We ran PBEsol+SOC on rhombohedral Al1 Cu1 F6 [R-3, rhombohedral] and found that its largest atomic spin magnetic moment is 1.104 μB and its largest absolute orbital contribution to an atom's magnetic moment is 0.103 μB.
We ran HSE on a (0 1 0) slab of monoclinic Ag1 Ba1 Cr1 Te3 [P21/m, monoclinic] (d_slab = 8.5 Å) and found that its largest atomic spin magnetic moment is 3.509 μB.